## F occupying an interstitial site under the Si-terminated (021) face of C49-TiSi<sub>2</sub>, axes a < c < b, 1.2 F atoms/nm², most stable site up to 2.37 Å deep
BEEF-vdW on rescaled rev-vdW-DF2 geometries results
remark: the same calculation in rev-vdW-DF2 missed its lab check on pure metals; the real surface would probably be partly covered by its own adatoms; a host atom moved far off its site; metastable, as a structure with a displaced host atom lies lower
absorption energy (F taken from gaseous HF minus ½ H2, negative if exothermic): 1.90 eV
energy relative to F on the surface: 3.14 eV

## initially bare NbN(100), after replacing 1.3 N per nm² by 3 Cl each, periodic surface cell, 0.78 nm² in area
r2SCAN+rVV10 results
work function: 5.25 eV
change in work function from the unmodified surface: 2.08 eV

## atomic H adsorbed on Al-terminated θ-CuAl2(001) precovered with 2.2 Me-amd per nm², 1.83 nm² cell, Me-amd: N,N'-dimethylacetamidinate
rev-vdW-DF2 results
remark: the layer has a lower arrangement that the search missed
net Bader charge on the adsorbate: -0.71 e
work function change on adsorption: 0.09 eV
highest harmonic wavenumber of the adsorbate: 1615 cm-1

## wurtzite ZnO, Ag-for-Zn substitution paired with a vacant Zn site, charge -2, spin 1/2, about Cs symmetry, nucleus: O with 3 Zn at 1.93 to 1.94 Å and 1 Ag at 2.39 Å, 2.39 Å from the atom with the most spin, mean of 2 alike
HSE06 hybrid DFT results
isotropic ¹⁷O hyperfine coupling a: -29.2 MHz
axial ¹⁷O hyperfine coupling b (A∥ = a + 2b): -11.8 MHz
quadrupole coupling eQVzz/h of ¹⁷O: 1.29 MHz
field-gradient asymmetry η: 0.58
net spin on the atom (in its Voronoi cell): 0.067 electrons
net s spin on the atom (in its PAW sphere): 0.004 electrons

## CH3CH(CH3)NCCH3 adsorbed on Al-terminated NiAl(100)
rev-vdW-DF2 results
net Bader charge on the adsorbate: -2.16 e
work function change on adsorption (one adsorbate per 1.0 nm²): -0.45 eV
highest harmonic wavenumber of the adsorbate: 3035 cm-1

## the gas-phase ligand exchange WBr5 + SiH2Cl2 → WHBr4 + SiHBrCl2
ωB97X-D3(BJ) results
W-Br distance (reacting bond in the first reactant): 2.39 Å
W-Br Mayer bond order (reacting bond in the first reactant): 1.20
Hirshfeld charge on the W in the first reactant: 0.39 e
Si-H distance (reacting bond in the second reactant): 1.47 Å
Si-H Mayer bond order (reacting bond in the second reactant): 0.94
Hirshfeld charge on the Si in the second reactant: 0.35 e

## Mo3Si in Pm-3n, interstitial In
r2SCAN meta-GGA results
remark: not checked against measurements; it pushes an atom of Si off its site
solution energy (against bulk In): 7.94 eV

## amorphous In-Ga-Zn oxide (In:Ga:Zn = 3:1:1), O atom (neighbours Ga at 1.85 Å (which has 4 O), In at 2.08 Å (6 O), In at 2.14 Å (5 O), In at 2.59 Å (5 O)), defect-free, quenched sample 8
LAK ΔSCF on r2SCAN geometries results
remark: not checked against measurements; a learned potential made the glass
core-level O 1s binding-energy shift (relative to its element's mean in the defect-free film): 0.68 eV

## C on Si's site near the interface of pseudomorphic Si0.75Ge0.25 on Si(001), 2.0 Å into the Si from interface 1, at a site bonded to 4 Si, Fermi level at the VBM of Si0.75Ge0.25, against graphite and Si
r2SCAN meta-GGA results
remark: one site in one model; not checked against measurements
formation energy (charge 0): 1.46 eV

## wurtzite-type Al<sub>0.75</sub>Sc<sub>0.25</sub>N with zinc substituted on 4.17% and zirconium on 4.17% of the cation sites, unstressed, one Al<sub>32</sub>Sc<sub>12</sub>Zr<sub>2</sub>Zn<sub>2</sub>N<sub>48</sub> SQS, uniform polarity inversion across the flat-layer hexagonal state
DFT-LDA results
remark: the same calculation in r2SCAN+rVV10 missed its lab check; real films switch at far lower fields
intrinsic coercive field from the path's steepest slope (forward): 9.8 MV/cm
intrinsic coercive field from the path's steepest slope (backward): 9.5 MV/cm

## β-Si<sub>3</sub>N<sub>4</sub>(0001) (6.0 OH/nm², 6.0 NH/nm²), surface N atom (bonded to 2 H and 2 Si; donating 2 H bonds to O; 1.3 Å below the adsorbate-free surface's top heavy atom) beside intact adsorbed Si2Cl6, θ = 0.67 nm⁻²
HSE06 ΔSCF on r2SCAN+rVV10 geometries results
remark: its lab check passed, but had no case like this; the surface is metastable, as it has a lower form; partly dissociated, with a bond stretched by over 18%; a bond of the surface opens
core-level N 1s binding energy (from the vacuum level of the adsorbate-free surface, calibrated to one measured line): 405.95 eV
core-level N 1s binding-energy shift (relative to the substrate's own line): 3.04 eV

## the reaction MoO2I2* → MoOI2* + O* on Mo(321) precovered with 5.4 Al per nm², 1.11 nm² cell
optB88-vdW//rev-vdW-DF2 results
remark: the same calculation in rev-vdW-DF2 missed its lab check on clean surfaces' barriers
energy of the transition state relative to the gas-phase reactant: -5.59 eV
energy of the transition state less that on the clean surface, both relative to the gas: 1.15 eV

## amorphous gallium zinc oxide with an atomic Ga:Zn ratio of 1:1, Zn atom (bonded to 4 O at 1.93 to 2.03 Å) (the lower in coupling of 2 such), melt-quench model no. 4, without defects
HSE06 on r2SCAN geometries results
remark: such values missed their lab check; a learned potential made the glass; the sign means little, as η is near 1
quadrupole coupling C_Q of ⁶⁷Zn: 16.0 MHz

## hydroxylated monoclinic ZrO<sub>2</sub>(-111) surface (4.5 bridging OH/nm²), surface O atom (bonded to Zr, and to Zr of the adsorbate; accepting an H bond from O; 0.4 Å above the adsorbate-free surface's top heavy atom) beside the adsorbed product of the step O-Zr(C5H5)(NMe2)2* → O-ZrH(C5H5)(NMe2)* + MeN=CH2 (earlier: ZrCp(NMe2)3 binds at O-H and loses NMe2 as HNMe2), θ = 0.75 nm⁻²
r2SCAN+rVV10 results
remark: the product may have lower forms
bond length O-Zr: 2.04 Å
bond length O-Zr (to the adsorbate): 1.93 Å
hydrogen-bond length from H to its acceptor (accepted from O): 2.20 Å

## product complex (PC) for the ligand exchange Hf(C<sub>2</sub>H<sub>5</sub>)Cl<sub>3</sub>(g) + Zn(C<sub>2</sub>H<sub>5</sub>)<sub>2</sub>(g) → Hf(C<sub>2</sub>H<sub>5</sub>)<sub>2</sub>Cl<sub>2</sub>(g) + Zn(C<sub>2</sub>H<sub>5</sub>)Cl(g), multiplicity = 1
ωB97M-V//ωB97X-D3(BJ) results
remark: not checked against measurements
enthalpy at 298 K relative to the separated reactants: -40.0 kJ/mol

## gas-phase dissociative attachment (e + Cr(CO)<sub>4</sub>(PH<sub>3</sub>) → PH<sub>3</sub> + Cr(CO)<sub>4</sub>⁻)
r2SCAN-D4//ωB97X-D3(BJ) results
remark: not checked against measurements
thermochemical threshold energy at 0 K: -0.57 eV

## unmodified rhodium (111), ordered monolayer of the sulfonic acid C6H6O3S (R-SO3H → RSO3* + ½ H2, R = phenyl), molecules packed at 3.22 per nm², 1 to a cell
BEEF-vdW on rev-vdW-DF2 geometries results
remark: not checked against measurements
reaction energy per molecule (from the uncoated surface and the gas, negative if favourable): -0.90 eV
work function of the uncoated surface: 5.37 eV

## amorphous-phase In<sub>2</sub>O<sub>3</sub>, In atom (bonded to 5 O; to 6 O without the defect; 2.72 Å from the defect) at an O vacancy (charge +2; the missing O was bonded to 4 In; nearest metals In at 2.3 Å, In at 2.5 Å, In at 2.5 Å, In at 2.7 Å and In at 3.7 Å)
r2SCAN meta-GGA results
remark: not checked against measurements; a learned potential made the glass; without the cell's charged background, about 0.2 eV higher per unit of positive charge; with the core hole its sign may differ
initial-state In 1s binding-energy shift (relative to its element's mean in the defect-free film): 0.36 eV
initial-state In 1s binding-energy shift (relative to the same atom without the defect): 0.17 eV

## a free-standing (111) film of 6 cation layers cut from cubic (fluorite, Fm-3m) CeO2, 1×2 cell, bare, doped with 2 Gd for Ce and 1 O vacancy per 102 Å² cell, dopants in the second cation layer
r2SCAN+rVV10 results
remark: not checked against measurements
mean effective coordination number of Gd: 7.4
mean bond length of Gd: 2.359 Å
mean Bader charge of Gd: 2.13 e
shortest distance from Gd to Gd: 3.81 Å
shortest distance from Gd to O vacancy: 2.48 Å
mean change in the bond vectors far from the dopants: 0.00 Å

## α-cristobalite SiO2(101) with 4.9 single silanols per nm², band of the symmetric C-H stretch of CH3 bonded to O (one mode per cell) at the reacting site after the step O-HfCl3* + MeOH → O-HfCl2(OMe)* + HCl (earlier: HfCl4 binds at O-H and loses Cl as HCl), 1.6 nm² cell
DFT (PBEsol) results
remark: the product may have lower forms
mean length of the stretching bonds: 1.105 Å

## reaction TiF<sub>4</sub>* → TiF<sub>3</sub>* + F* on Al-terminated Al<sub>3</sub>Ti(110) precovered with 15.0 F per nm², slab area 1.4 × 10⁻¹⁴ cm² per cell
harmonic transition-state theory on optB88-vdW//rev-vdW-DF2 results
remark: the same calculation in rev-vdW-DF2 missed its lab check on clean surfaces' barriers; the layer has a lower arrangement that the search missed; the surface itself rearranges; the layer rearranges into a higher form than its reference, and a lower one may exist; may include a further rebuilding of the surface; a lower path, on which other bonds change too, may exist; only an estimate, as no saddle converged; may be too fast, as any rise to the separated fragments isn't counted
log10 of the reaction probability per collision from the gas (300 °C, if the layer doesn't block it): -20.5

## diamond cubic Si in Fd-3m, substitutional Au paired with the Na interstitial, ground-state structure at each charge state q
r2SCAN meta-GGA results
remark: the spin is unsure
lowest principal value of the elastic dipole (positive if it expands the crystal) (charge +1, Fermi level at the valence band top): 3.8 eV
middle principal value of the elastic dipole (positive if it expands the crystal) (charge +1, Fermi level at the valence band top): 10.4 eV
highest principal value of the elastic dipole (positive if it expands the crystal) (charge +1, Fermi level at the valence band top): 16.8 eV

## alpha-Al<sub>2</sub>O<sub>3</sub>, W-for-Al substitution, total spin moment of 1 μB in the +2 charge state and 2 μB in the +1 charge state
HSE06 hybrid DFT results
remark: a lower state was found
transition level above valence band (+2/+1): 3.16 eV
transition level below conduction band (+2/+1): 4.95 eV

## Ta2C in P-3m1, Sb migration by the vacancy mechanism, on Ta's site, paired with a vacancy of Ta
r2SCAN meta-GGA results
magnetic moment of Sb (at the transition state): 0 μB
relaxation volume (at the transition state): 0.8 Å³
shortest Sb-C distance (at the transition state): 2.43 Å
shortest Sb-Ta distance (at the transition state): 2.75 Å